Y₄Ni₂SiGe₃ in Cm
functional: PBEsol
enthalpy of formation: -0.89 eV per atom